[MACE-MPA-0 (machine-learned potential)] calcium iron cobalt arsenide (CaFeCoAs2) (space group I-4m2, #119) (remark: doubtful: it relaxed to a cell whose proportions differ from the given one's by over 8%): cell volume per atom = 16 A^3/atom